Simulation summary

vdW-DF-cx gives ordered Sn<sub>0.2</sub>Ge<sub>0.2</sub>Si<sub>0.6</sub> [Cm] a CBM effective mass of 0.23 m0.
DFT-HSE06 predicts that Sc<sub>2</sub>Ge<sub>2</sub>S<sub>5</sub> [P-3m1] has a theoretical bandgap energy of 1.38 eV.